First-principles data

* parallel bilayer of GaSe-type AlS on GaS in AbbA BccB stacking, atomic planes listed from the bottom, A/B/C for anions, layers strained to share one in-plane unit cell: HSE06-D3(BJ) on r²SCAN+rVV10 geometries (remark: not checked against measurements) electrostatic potential difference (vacuum above minus vacuum below) 20.6 mV
* a bilayer of SnSSe (S-Sn-Se from the bottom) on SnS2 in AbC BcA stacking, sites lettered from the bottom, anions in capitals, strained to a common lattice: rev-vdW-DF2 (remark: not checked against measurements) electrostatic potential difference (vacuum above minus vacuum below) 330.2 mV, rigid-layer shear (C) mode frequency 15.9 cm⁻¹, LB mode frequency (rigid-layer approximation) 30.8 cm⁻¹